Calculations on germanium-site tungsten (WGe) in zinc-blende GeSi with HSE06 yield a most positive stable charge of 0.00 e and a minimum stable charge state of -1 e.